Computed values

At the LAK on r²SCAN geometries level, an O atom (bonded to 2 In and 1 Zn; 2.92 Å from the defect) at interstitial H (charge -1; as a hydroxyl; nearest metals Zn at 2.5 Å, In at 2.7 Å, In at 2.9 Å, Zn at 3.0 Å and In at 3.4 Å) in low-density amorphous structure of InGaZnO₄ at 5.24 grams per cubic centimetre (remark: such values missed their lab check; a learned potential made the glass; the structure isn't a minimum in HSE06; it may ionize in a larger cell; metals trap two of the electrons, and in HSE06 such forms are almost never as stable as charge +1) shows an oxygen-17 quadrupolar coupling C_Q of 4.43 MHz.